First-principles data

| compound | system | functional | remark | result |
|---|---|---|---|---|
| SiBr3Cl* on Si-terminated t-MoSi2(112) | - | r2SCAN+rVV10//rev-vdW-DF2 | the same calculation in rev-vdW-DF2 missed its lab check | adsorption energy (negative if bound) -0.55 eV; formation energy (against HCl(g), SiH4(g), HBr(g) and H2(g)) -3.72 eV |
| HfCp2Cl2 adsorbed on amorphous SiO2 with 4.1 F per nm² | coverage 0.69 per nm², intact | ωB97M-V//r2SCAN+rVV10 | not checked against measurements; one small patch, and a learned potential made the glass; the surface is metastable, as it has a lower form | adsorption energy (negative if bound) -0.84 eV |
| WF6 adsorbed on hydroxylated wurtzite ZnO(10-10), with 3.0 terminal OH, 3.0 bridging OH and 3.0 H2O per nm² | coverage 0.75 per nm², intact | r2SCAN+rVV10 | not checked against measurements; a bond of the surface opens | adsorption energy (negative if bound) -1.82 eV |
| H2O adsorbed on GaN(0001), with OH on three in four of the top Ga atoms and H2O on the rest | coverage 0.95 per nm², intact | r2SCAN+rVV10 | not checked against measurements; the slab has an unscreened polarization field; the surface is metastable, as it has a lower form; a bond of the surface opens | adsorption energy (negative if bound) -0.82 eV |
| Al(CH3CH(CH2)CH3)2I adsorbed on Al-terminated Al3Ta(110) | - | r2SCAN+rVV10//rev-vdW-DF2 | the same calculation in rev-vdW-DF2 missed its lab check; some starts fell apart, so it may be short-lived | adsorption energy (negative if bound) -1.84 eV; formation energy (against Al(s), CH4(g), HI(g) and H2(g)) 2.86 eV |
| CF3 on unpassivated, bare Co(0001) | coverage 1.19 per nm², intact | r2SCAN+rVV10 | this method missed its lab check | adsorption energy (negative if bound) -1.91 eV |
| EtSH adsorbed on bare anatase TiO2(101) | coverage 0.86 per nm², intact | ωB97M-V//r2SCAN+rVV10 | not checked against measurements | adsorption energy (negative if bound) -1.00 eV |
| HCl adsorbed on a free monolayer of MoS2 | coverage 0.72 per nm², intact | rev-vdW-DF2//r2SCAN+rVV10 | not checked against measurements | adsorption energy (negative if bound) -0.16 eV |